Calculated properties

With PBEsol, we obtain for ordered Hf0.4Ti0.6N (#166) an average DOS within approximately ±0.4 eV of the Fermi level of 0.370 states/eV per atom.

Calculations on the (100) surface of scandium niobate (ScNbO4) (#31) (thickness t = 8.5 Å) with PBEsol yield a valence band maximum below the vacuum level of 5.83 eV.

With r2SCAN, we obtain for Al substituting for Cd in zinc-blende CdTe (F-43m) (1 in 16) a unit-cell parameter a of 6.571 angstrom, an average nearest-neighbor distance at the 4-coordinate dopant site of 2.679 angstrom and a relative change in mean atomic volume of 0.383 %.

With PBEsol, we obtain for a neutral Ga vacancy in Cu2GaScO4 (P-3m1) (32-atom cell, from the pure elements) a formation energy of 6.66 eV.

With r2SCAN, we obtain for the (010) surface of lanthanum nickel carbide (LaNiC2) (#38) (thickness t = 6.9 Å) a calculated bandgap energy of 0.00 eV. When bulk LaNiC2 (CeNiC2 type, Amm2) is measured, the band gap is 0 eV (a metal, no gap).

With HSE06@PBE, we obtain for high-temperature tetragonal niobium oxyphosphate a calculated largest E_g near the Fermi energy of 5.308 eV and a calculated E_gap (HOMO-LUMO) of 5.308 eV.

Calculations on Zr3TiO8 (I-42m) with PBE yield a formation energy from the elements of -3.30 eV per atom.

With PET-MAD-S 1.6 (machine-learned potential), we obtain for Sc2AgNaTe3Se (#123) an isotropic shear modulus μ (Hill approximation) of 28.41 GPa, a Hill Young's modulus E_H of 73.96 GPa, an elastic stiffness constant C11 of 108.1 GPa, an elastic stiffness constant C12 of 34.17 GPa, an elastic stiffness constant C13 of 34.27 GPa and an elastic stiffness constant C33 of 141.5 GPa.

Calculations on SnHfGe2O8 (#119) with MS2 yield an electron band mass of 0.29 mₑ.

Calculations on AlTi2YN4 (#111) with PET-MAD-S 1.6 (machine-learned potential) yield a bulk modulus K of 176 GPa.

With HSE06@PBE, we obtain for chalcopyrite LiInSe2 (I-42d) a calculated min. direct gap of 2.482 eV. In experiments on LiInSe2 (orthorhombic, Pna21), the band gap is 2.86 eV (direct).

Calculations on the NiTiSi2(100) surface (#31) (thickness t = 3.8 Å) with PET-OMat-S (machine-learned potential) yield an E_surf of 1.43 J m⁻².

With PBE, we obtain for a sheet of In2TeS (remark: doubtful) an electron affinity χ of 3.91 eV.

With PBE, we obtain for the NiPdGe2(010) surface (#11) (thickness t = 5.3 Å) an E_surf of 1.16 J m⁻².

With LDA, we obtain for a nanosheet of ordered Sn0.5Ge0.5Sb2Te4 (#12) (1 ML) (remark: doubtful: it includes the strain energy of another functional's geometry) a formation energy from the elements of -0.09 eV per atom.

Calculations on InAlGa3N5 (P2/m) with MACE-MPA-0+D3(BJ) (machine-learned potential) yield a mean atomic volume of 9.9 Å^3/atom.

Calculations on Hf2CN (P4/mmm) with optB88-vdW yield a mean atomic volume of 12.2 Å^3/atom.

Calculations on the ScLi(110) surface (#123) (thickness t = 12.5 Å) with AM05 yield an E_surf of 1.00 J m⁻².

With PBE, we obtain for the (11-20) surface of Ga2S3 (R-3) (12.4 Å film) (remark: doubtful: the cells may differ in a second way, such as a distortion that only some of them made, so their differences needn't come from the stated change) an E_surf of -0.29 J m⁻².

Calculations on a (010) film of FeNiB (about 8 Å thick ({100} on the underlying tetragonal axes)) with PBE yield an average DOS within approximately ±0.2 eV of the Fermi level of 0.783 states/eV per atom, a spin polarization ratio near the Fermi energy of -49.57 % and a largest single-site spin moment (m_max) of 2.611 μ_B.

Calculations on ordered Hf0.5Zr0.25Ti0.25Te2 (#10) with r²SCAN+rVV10 (remark: doubtful: the average over energy may be far from the value at the Fermi level itself, and can even change the other way) yield an average DOS within approximately ±0.4 eV of the Fermi level of 0.285 states/eV per atom.

With r²SCAN+D3(BJ), we obtain for a nanosheet of ordered W0.5Mo0.5Te2 (#31) (1 ML) a cleavage energy of 0.41 J m⁻².

Calculations on ordered Zn0.5Cd0.5PO3 (#146) with SevenNet-0+D3(BJ) (machine-learned potential) yield a mean atomic volume of 15.0 Å^3/atom.

Calculations on B2SbAs (#115) with PBEsol yield a mean atomic volume of 15.7 Å^3/atom.